Q: What does r2SCAN+rVV10 give for one Ru atom on free-standing monolayer 1H-WS2 with one S vacancy in the upper face (where it lands from above)?
A: The QTAIM charge of Ru is 0.05 e, the Ru magnetic moment (Hirshfeld) is 1.81 μB, the total magnetization is 2 μB and the distance of closest approach between Ru and W atoms is 2.63 Å.

Q: What does DD-PBE0 on r2SCAN geometries give for an excess Cu atom in non-crystalline GeSe (midgap Fermi level) (remark: not checked against measurements; a learned potential made the glass; no lower charge was tried)?
A: The most stable charge state is 1 e.

Q: What does DFT (r2SCAN) give for an O atom (bonded to 3 In; 3.76 Å from the defect) at an O vacancy holding one H (charge +1; as H on metal; the missing O was bonded to 4 In; nearest metals In at 2.1 Å, In at 2.2 Å, In at 2.3 Å, In at 3.0 Å and Ga at 3.3 Å) in a-InGaO (In:Ga = 3:1) (remark: such values missed their lab check; a learned potential made the glass)?
A: The C_Q (e²qQ/h) of ¹⁷O is 3.56 MHz and the electric-field-gradient (EFG) asymmetry η is 0.57.

Task: estimate the r2SCAN+rVV10 result for HfCl4 adsorbed on a full inhibitor layer of bis(dimethylamino)dimethylsilane (bound by SiMe2(NMe2)2 + H* → SiC4H12N* + C2H7N; 1.7 per nm²) on amorphous HfO$_{2}$ with 6.7 OH/nm² (cell footprint 1.19 nm²) (remark: one patch of a glass that a learned potential made).
Answer: nearest-neighbour distance from the molecule's Cl to surface Hf 2.66 Å, nearest-neighbour distance from the molecule's Hf to surface O 2.11 Å, height of the precursor's Hf relative to the undisturbed layer's topmost non-H atom -3.2 Å and sum of the Bader net atomic charges over the adsorbed molecule -0.16 e

Task: estimate the one-shot HSE06 on r2SCAN+rVV10 orbitals and geometries result for the 12-cation-layer free-standing (110) slab of NaCl-type ZnO (Fm-3m) (clean slab) (remark: not checked against measurements; the k-mesh can miss a band edge).
Answer: ionisation potential averaged over the two faces 6.29 eV, χ (mean of both faces) 4.45 eV and calculated bandgap energy (counting any surface states) 1.84 eV

Task: estimate the r2SCAN+rVV10 result for the band of the symmetric Si-Cl stretch of Cl bonded to Si (mixed with the Si-Si stretch of SiH bonded to two Cl and Si; one mode per cell) at the reacting site after the step SiH2Cl2(g) → SiHCl2* + H* (at the two atoms of one dimer (bare Si and bare Si)) on adsorbate-free Si(001)-(2x1) (cell covering 2.4 square nanometres) (remark: not checked against measurements; this method's intensities are noisy on Si and Ge, and weak ones by twofold or more; the product may have lower forms).
Answer: IR band intensity per simulation cell (electric field along the surface normal) 24 km/mol

Q: What does DFT (PBEsol) give for the P21/c monoclinic phase of ZrO$_{2}$ with Ba dopants at 3.12% of cation sites and charge-neutralizing O vacancies at 1.56% of sites (lattice-matched to the polar phase's (001) plane under -3% biaxial strain, own minimum-energy orientation, cation disorder from a single Zr$_{31}$BaO$_{63}$ SQS) (remark: not checked against measurements)?
A: The orientationally averaged static dielectric constant, clamped cell is 19.7, the static ε^S$_{33}$ in the film frame, long axis along the normal and twofold axis in the plane is 17.2, the one third of the trace of the optical dielectric tensor is 5.35, the smallest eigenvalue of the static ε$_{r}$ tensor at zero strain change is 16.8, the intermediate principal value of the clamped static dielectric tensor is 20.7 and the largest principal static dielectric constant at fixed strain is 21.6.

Task: estimate the optB86b-vdW on r2SCAN geometries result for a Ni atom occupying a Ta lattice site in TaSi$_{2}$ (P6$_{2}$22, hexagonal) (element-rich limits at μ$_{i}$ = μ$_{i}$(pure element) or where a vacancy formation energy reaches zero, other compounds neglected) (remark: not checked against measurements).
Answer: Ni impurity formation energy in the Ta-rich limit, referenced to bulk Ni 2.14 eV and Ni impurity formation energy in the Si-rich limit, referenced to bulk Ni 0.78 eV

Task: estimate the optB88-vdW//rev-vdW-DF2 result for the elementary step Ir(CH$_{2}$CHCH$_{2}$)$_{2}$* + * → Ir(CH$_{2}$CHCH$_{2}$)(CH$_{2}$CCH$_{2}$)* + H* on Ir(111) (remark: the same calculation in rev-vdW-DF2 missed its lab check; the barrier may be far too high, as the path may not begin at the reactant's lowest pose).
Answer: forward activation barrier from the adsorbed reactant 0.60 eV

Task: estimate the ωB97X-D3(BJ) result for gaseous InOI⁺ (doublet, rearranged, cation of: iodooxoindium).
Answer: harmonic frequency ω_1 (of 3 modes, lowest first) 28 cm^-1, harmonic frequency ω_2 (of 3 modes, lowest first) 124 cm^-1 and harmonic frequency ω_3 (of 3 modes, lowest first) 821 cm^-1

Q: What does CCSD(T)//PBE0-D3(BJ) give for the gas-phase reaction ScCp2Cl → ScCpCl + Cp (remark: not checked against measurements; the program warned about an electronic state)?
A: The enthalpy of reaction at 298 K is 459.6 kJ/mol.

Task: estimate the PBE0-D3(BJ)/SMD//B3LYP-D4 result for the cleavage of the Si–Si bond in the Si cluster model SiH$_{2}$(OH)-SiH$_{2}$SiH$_{3}$ by aqueous HF$_{2}$⁻ (3 additional explicit H₂O, etchant at 1 mol L⁻¹, associative reaction path) (remark: this method missed its lab check).
Answer: ΔG‡ at 25 °C (maximum rise in G from the reactants or any prior minimum) 57.9 kJ/mol and log10(k$_{Eyring}$/s⁻¹) per bond at 25 °C with 1 mol/L etchant 2.7

Task: estimate the a collision-limit estimate on PBE0-D3(BJ) result for the gas-phase reaction Lu(OtBu)3 → Lu(OtBu)2 + OtBu (remark: not checked against measurements).
Answer: maximum possible log10 k∞ at 200 °C, k∞ in s⁻¹ -28.9, maximum possible log10 k∞ at 300 °C, k∞ in s⁻¹ -20.6 and maximum possible log10 k∞ at 400 °C, k∞ in s⁻¹ -14.7

Q: What does r2SCAN on HSE06 geometries give for a native Ga interstitial in zinc-blende GaP (charge 0, spin 1/2, about Cs symmetry, nucleus: Ga with 3 P at 2.38 to 2.62 Å and 4 Ga at 2.67 to 2.76 Å, part of the defect, 2.67 Å from the atom with the most spin) (remark: this charge is never the stable one; the state is in doubt; the isotropic part lacks core polarization; in a test radical the isotropic part was over 25% off the all-electron value)?
A: The Fermi contact term for ⁶⁹Ga is 29.1 MHz and the axial hyperfine coupling constant b of ⁶⁹Ga (with A∥ = a + 2b) is 17.3 MHz.

Q: What does harmonic transition-state theory on rev-vdW-DF2 give for the reaction CH3C(C)C(CH)CH3* → CH3C(C)C(C)CH3* + H* on Ru(0001) (remark: this method missed its lab check on barriers)?
A: The log10 k$_{f}$(200 °C) in s⁻¹ is 11.0, the log10 k$_{f}$(300 °C) in s⁻¹ is 11.4, the log10 k$_{f}$(400 °C) in s⁻¹ is 11.7 and the log10 of the backward rate constant in site⁻¹ s⁻¹ at 300 °C and unit coverages is 8.2.

Q: What does RPBE//r2SCAN+rVV10 give for the etch step *Al + *Br → AlBr(g) (the Al is an adatom, and takes Br from the terrace) on NiAl(110) with 1.1 Br per nm² on its terrace (0.92 nm² cell) (remark: not checked against measurements)?
A: The ΔE to the separated products is 0.67 eV, the ΔE$_{rxn}$ (to adsorbed products) is -1.30 eV and the energy change on desorption of the gaseous product is 1.97 eV.

Q: What does RPBE//rev-vdW-DF2 give for the reaction WH* + H* → W* + H2* on W(110) (remark: this method puts whole depositions too far uphill)?
A: The reaction energy at infinite separation of the adsorbed species is 0.74 eV.

Q: What does ωB97M-V//ωB97X-D3(BJ) give for the gas-phase dissociative electron attachment e⁻ + Ag(O2CH) → Ag⁻ + O2CH (remark: not checked against measurements)?
A: The E$_{th}$ (thermochemical, 0 K) is 2.20 eV.

Q: What does HSE06 ΔSCF on r2SCAN+rVV10 geometries give for an O atom (bonded to 2 Si of the surface) of reacted N2O (split into N2 (with no bond to the surface) and O (on Si)) on Si$_{0.5}$Ge$_{0.5}$(100)(2×1) surface with one hydrogen atom bonded to each end of every dimer (θ = 0.82 nm⁻²) (remark: one random arrangement of the alloy; other products may be lower)?
A: The BE(O 1s) relative to E$_{vac}$ of the surface prior to adsorption (single-line experimental calibration) is 535.75 eV.

Task: estimate the optB88-vdW//r2SCAN+rVV10 result for the reaction O-H* + Hf(NMe2)4 → O-Hf(NMe2)3* + HNMe2 (Hf(NMe2)4 = tetrakis(dimethylamido)hafnium) at a full inhibitor layer of 3-hexyne (bound by hexyne + H* → C6H11*; 2.8 per nm²) on model native oxide of Cu: Cu$_{2}$O(100), bridging OH coverage 5.6 per nm² (cell footprint 1.43 nm²) (remark: not checked against measurements).
Answer: transition-state energy relative to the separated reactants 1.18 eV, activation barrier from the adsorbed state 1.96 eV, ΔE$_{r}$ for forming the adsorbed products from the non-interacting reactants 1.21 eV and overall energy change of reaction from isolated reactants to isolated products 0.49 eV

Q: What does PW6B95-D3(BJ)//ωB97X-D3(BJ) give for gaseous RhCl(PF3) (remark: the singlet is spin-contaminated, so the true gap may be twice this)?
A: The ΔE$_{ST}$ (singlet minus triplet) is 21.1 kJ/mol.

Q: What does r2SCAN+rVV10 give for the reaction O-AlMe(OiPr)* + H2O → O-Al(OH)(OiPr)* + CH4 (co-reactant's ligand exchange; following O-H* + AlMe2(OiPr) → O-AlMe(OiPr)* + CH4; the grafted Al is bonded to one O and one OH of the surface) on hydroxylated α-Al$_{2}$O$_{3}$(0001) with 15.3 bridging OH/nm² (cell cross-section 1.37 nm² parallel to the surface)?
A: The ZPE contribution to the surface reaction barrier E$_{a}$, referenced to the adsorbed reactant is -0.11 eV, the zero-point vibrational contribution to the energy of the activated complex, relative to the separated reactants is 0.01 eV, the ZPE contribution to the adsorption energy of the precursor state before reaction is 0.12 eV and the change in the reaction energy on including ZPE, for separated reactants going to separated products is 0.05 eV.

Task: estimate the DFT (r2SCAN) result for a Ga atom (bonded to 5 O; 3.88 Å from the defect) at interstitial H (charge +1; as a hydroxyl; nearest metals Zn at 2.4 Å, In at 2.7 Å, In at 2.7 Å, In at 2.7 Å and Ga at 3.4 Å) in amorphous In-Ga-Zn oxide (In:Ga:Zn = 3:1:2) (remark: not checked against measurements; a learned potential made the glass; without the cell's charged background, about 0.2 eV higher per unit of positive charge; with the core hole its sign may differ).
Answer: initial-state Ga 1s core-level binding energy shift relative to the Ga average in the defect-free film -0.05 eV and initial-state Ga 1s core-level shift (CLS) from the same atom's binding energy in the pristine structure -0.01 eV

Q: What does LAK on r2SCAN geometries give for a Zn atom (bonded to 4 O at 1.88 to 2.08 Å) in amorphous Ga-Zn oxide (Ga:Zn = 1:5) (defect-free, quenched sample 2) (remark: such values missed their lab check; a learned potential made the glass)?
A: The QCC C_Q for Zn-67 is 31.4 MHz.